Computed values

IrSi3As3 (space group Pmn21) was studied in r2SCAN, where its bulk modulus equals 114 GPa. KPb4V3O12 (space group P63) was studied in r2SCAN+U, where its volume equals 16.5 Å³/atom.